compound  symmetry  case  theory  remark  principal ⁶³Cu hyperfine value (smallest in size) [MHz]  principal ⁶³Cu hyperfine value (middle in size) [MHz]  principal ⁶³Cu hyperfine value (largest in size) [MHz]  core-polarization part of the isotropic ⁶³Cu hyperfine coupling [MHz]
wurtzite ZnO  P63mc  Cu on Zn's site next to Na on Zn's site, charge 0, spin 1, about Cs symmetry, nucleus: Cu with 4 O at 1.84 to 1.93 Å, part of the defect and with the most spin  HSE  transition-metal guests' couplings missed their lab check; much of the isotropic part may be the PAW potential's error; the orbital term is left out, and may be large  -205  -269  -351  -148